{"compound": "Na5AgAs2S8", "space_group": "Pm", "method": "r2SCAN", "minimum first-shell coordination distance d_min of Na [angstrom]": 2.676, "longest center-to-vertex distance in the Na coordination polyhedron [angstrom]": 2.797}
{"compound": "Na2LiCa6N3Se3", "space_group": "C2/m", "method": "r2SCAN", "minimum first-shell coordination distance d_min of Na [angstrom]": 2.285, "longest center-to-vertex distance in the Na coordination polyhedron [angstrom]": 2.326}